DFT results

amorphous InGaZnO4, Zn atom (bonded to 5 O; to 6 O without the defect; 2.57 Å from the defect) at an O vacancy holding two H (charge +2; as one H on metal and a hydroxyl; the missing O was bonded to 1 In, 1 Ga and 1 Zn; nearest metals Ga at 1.8 Å, In at 2.4 Å, Zn at 2.5 Å, Zn at 3.0 Å and Ga at 3.6 Å) by r²SCAN (remark: not checked against measurements; a learned potential made the glass; without the cell's charged background, about 0.2 eV higher per unit of positive charge; with the core hole its sign may differ) -> initial-state Zn 1s binding-energy shift (relative to its element's mean in the defect-free film) 0.13 eV, initial-state Zn 1s binding-energy shift (relative to the same atom without the defect) 0.25 eV
a-InGaZnO (In:Ga:Zn = 1:2:1), Zn atom (bonded to 5 O; 3.62 Å from the defect) at an O vacancy holding one H (charge +1; as H on metal; the missing O was bonded to 2 In and 1 Ga; nearest metals In at 2.0 Å, In at 2.1 Å, Ga at 3.0 Å, In at 3.3 Å and Zn at 3.3 Å) by r²SCAN (remark: not checked against measurements; a learned potential made the glass; without the cell's charged background, about 0.2 eV higher per unit of positive charge; with the core hole its sign may differ) -> initial-state Zn 1s binding-energy shift (relative to its element's mean in the defect-free film) -0.10 eV, initial-state Zn 1s binding-energy shift (relative to the same atom without the defect) -0.09 eV
a-InGaZnO (In:Ga:Zn = 1:1:2), Zn atom (bonded to 4 O; 3.85 Å from the defect) at an O vacancy (charge 0; the missing O was bonded to 1 In, 1 Ga and 1 Zn; nearest metals Ga at 1.4 Å, In at 1.8 Å, Zn at 2.4 Å, Zn at 3.2 Å and Zn at 3.3 Å) by r²SCAN (remark: not checked against measurements; a learned potential made the glass; with the core hole its sign may differ) -> initial-state Zn 1s binding-energy shift (relative to its element's mean in the defect-free film) -0.01 eV, initial-state Zn 1s binding-energy shift (relative to the same atom without the defect) 0.03 eV
a-InGaZnO (In:Ga:Zn = 5:1:3), Zn atom (bonded to 4 O; 3.69 Å from the defect) at interstitial H (charge +1; as a hydroxyl; nearest metals In at 2.5 Å, In at 2.6 Å, In at 2.7 Å, In at 2.7 Å and In at 3.0 Å) by r²SCAN (remark: not checked against measurements; a learned potential made the glass; without the cell's charged background, about 0.2 eV higher per unit of positive charge; with the core hole its sign may differ) -> initial-state Zn 1s binding-energy shift (relative to its element's mean in the defect-free film) 0.12 eV, initial-state Zn 1s binding-energy shift (relative to the same atom without the defect) -0.04 eV
a-InGaZnO (In:Ga:Zn = 1:3:6), Zn atom (bonded to 4 O; 3.47 Å from the defect) at an O vacancy (charge 0; the missing O was bonded to 1 In, 2 Ga and 1 Zn; nearest metals Ga at 1.6 Å, Ga at 1.7 Å, Zn at 1.8 Å, In at 2.8 Å and Ga at 3.2 Å) by r²SCAN (remark: not checked against measurements; a learned potential made the glass; with the core hole its sign may differ) -> initial-state Zn 1s binding-energy shift (relative to its element's mean in the defect-free film) -0.23 eV, initial-state Zn 1s binding-energy shift (relative to the same atom without the defect) -0.03 eV
amorphous Ga-Zn oxide (Ga:Zn = 1:1), Zn atom (bonded to 3 O and 1 H; to 4 O without the defect; 1.75 Å from the defect) at an O vacancy holding one H (charge +1; as H on metal; the missing O was bonded to 2 Ga and 2 Zn; nearest metals Zn at 1.6 Å, Zn at 1.9 Å, Ga at 3.1 Å, Zn at 3.1 Å and Ga at 3.2 Å) by r²SCAN (remark: not checked against measurements; a learned potential made the glass; includes a lasting rearrangement of the glass; without the cell's charged background, about 0.2 eV higher per unit of positive charge; with the core hole its sign may differ) -> initial-state Zn 1s binding-energy shift (relative to its element's mean in the defect-free film) 0.64 eV, initial-state Zn 1s binding-energy shift (relative to the same atom without the defect) 0.26 eV
a-InGaZnO (In:Ga:Zn = 2:1:3), Zn atom (bonded to 3 O; to 4 O without the defect; 2.66 Å from the defect) at an O vacancy (charge 0; the missing O was bonded to 2 In, 1 Ga and 1 Zn; nearest metals Ga at 1.7 Å, In at 2.1 Å, In at 2.4 Å, Zn at 2.7 Å and Zn at 2.9 Å) by r²SCAN (remark: not checked against measurements; a learned potential made the glass; it may ionize in a larger cell; with the core hole its sign may differ) -> initial-state Zn 1s binding-energy shift (relative to its element's mean in the defect-free film) 0.98 eV, initial-state Zn 1s binding-energy shift (relative to the same atom without the defect) 0.57 eV
a-InGaZnO (In:Ga:Zn = 2:1:1), Zn atom (bonded to 5 O; 3.12 Å from the defect) at an O vacancy (charge +2; the missing O was bonded to 2 In and 2 Ga; nearest metals In at 2.2 Å, In at 2.5 Å, Ga at 2.5 Å, Ga at 2.6 Å and In at 3.0 Å) by r²SCAN (remark: not checked against measurements; a learned potential made the glass; includes a lasting rearrangement of the glass; without the cell's charged background, about 0.2 eV higher per unit of positive charge; with the core hole its sign may differ) -> initial-state Zn 1s binding-energy shift (relative to its element's mean in the defect-free film) 0.03 eV, initial-state Zn 1s binding-energy shift (relative to the same atom without the defect) 0.00 eV